According to r2SCAN+D4, the (101) surface of Rb2TeO2F4 (I4/m) (5.1 Å film) has an ionization potential of 6.49 eV. According to PBEsol, the (10-10) facet of CoMoP2 (cobalt molybdenum phosphide) (No. 194) (14.2 Å film) has a surface energy of 2.24 J/m². At the r²SCAN level, the (11-20) facet of MgLuAlO4 (magnesium lutetium aluminum oxide) (No. 160) (6.7 Å film) shows an ionization potential of 5.74 eV. At the r²SCAN level, CaZnGa3 (I-4m2) shows a lattice constant a of 4.181 Å, a lattice constant c of 10.90 Å, a density of 5.483 g/cm³, a mean distance to the nearest neighbour of 2.653 Å and a shortest distance between two atoms of 2.460 Å. According to r²SCAN, In4N2PSb (No. 38) has a lattice constant a of 3.846 Å, a lattice constant b of 8.013 Å and a lattice constant c of 11.47 Å. According to RS-DDH, substitutional Hg on the B site (site 1 of 2) in cadmium pyroborate (No. 2) (1 in 8) has a theoretical widest gap near the Fermi level of 3.163 eV, a theoretical gap between filled and empty levels of 3.163 eV, a net spin moment of the cell of 1 μB and a largest spin moment on one atom of 0.511 μB. According to PBEsol, the (10-10) facet of Ti5Si (titanium silicide) (No. 155) (4.3 Å film) has a density of states within about 0.2 eV of the Fermi level of 1.294 states/eV per atom. According to r²SCAN, substitutional Zn on the Ni site in BiNiF6 (bismuth nickel fluoride) (No. 148) (1 in 4) (remark: doubtful) has a spin polarisation near the Fermi level of 23.57 %. According to HSE06, BaMgPdZn intermetallic (No. 160) has a density of states within about 0.4 eV of the Fermi level of 0.473 states/eV per atom. At the vdW-DF3-opt2 level, substitutional I on the Te site in La2PTe (No. 166) (1 in 7) shows a density of states within about 0.4 eV of the Fermi level of 0.418 states/eV per atom. According to r2SCAN+D3(BJ), Ba2LaRhO6 (Fm-3m) has a density of states within about 0.2 eV of the Fermi level of 0.385 states/eV per atom, a spin polarisation near the Fermi level of -100 % and a largest spin moment on one atom of 1.060 μB. According to HSE06, N substituting for O in FrBe2BO3F2 (R32) (1 in 12) (remark: doubtful) has a theoretical widest gap near the Fermi level of 3.766 eV.